DFT results

We ran r²SCAN on Ca₄TeSeF₄ (Cmmm) (+3% biaxial (001) strain at constant perpendicular cell length) and found that its E_strain is 13.72 meV/atom and its average of the two in-plane principal stresses (tension taken as positive) is 3.682 GPa.
When FeAs2O (Pmc21) (-3.6% uniaxial strain along [100], other dimensions held) is calculated with rVV10 (remark: doubtful: two programs disagree under rVV10), the E_strain is 9.988 meV/atom.